Calculated properties

Formula  Space group  System  Theory  Result
Mg2GeSiN4  Pmn2_1, #31  Fe atom occupying a Si lattice site (FeSi), sublattice concentration 1/4  GGA-PBEsol  total spin magnetic moment of the cell 4 Bohr magnetons; largest local magnetic moment (spin contribution) 2.739 Bohr magnetons
TaPdCu4  F-43m  Ag substituting for Pd, 1 in 4  r²SCAN  ΔE_sub 1.22 eV